[r2SCAN meta-GGA] Na3PdH4 (Pmn2_1): interband ε2 (3 eV) = 0.87, interband ε2 (5 eV) = 3.4
[r2SCAN meta-GGA] W2RhPt (Pmm2): interband ε2 (3 eV) = 29, interband ε2 (5 eV) = 14
[r2SCAN meta-GGA] Cu3Au4Ga (Cmmm): interband ε2 (3 eV) = 8.1, interband ε2 (5 eV) = 5.2
[r2SCAN meta-GGA] TaPt9In2 (P4/mmm): interband ε2 (3 eV) = 18, interband ε2 (5 eV) = 7.3
[r2SCAN meta-GGA] PtAuSb4 (P2_1/c): interband ε2 (0.5 eV) = 20, interband ε2 (0.75 eV) = 17, interband ε2 (1 eV) = 14, interband ε2 (1.25 eV) = 29, interband ε2 (1.5 eV) = 35, interband ε2 (2 eV) = 33
[r2SCAN meta-GGA] HfTiSi (P-62m): interband ε2 (3 eV) = 16, interband ε2 (5 eV) = 9.2
[r2SCAN meta-GGA] Sc2InC (R-3m): interband ε2 (0.5 eV) = 39, interband ε2 (0.75 eV) = 32, interband ε2 (1 eV) = 19, interband ε2 (1.25 eV) = 18, interband ε2 (1.5 eV) = 13, interband ε2 (2 eV) = 12
[r2SCAN meta-GGA] YTaCo (P4/nmm): interband ε2 (0.5 eV) = 24, interband ε2 (0.75 eV) = 15, interband ε2 (1 eV) = 12, interband ε2 (1.25 eV) = 18, interband ε2 (1.5 eV) = 24, interband ε2 (2 eV) = 20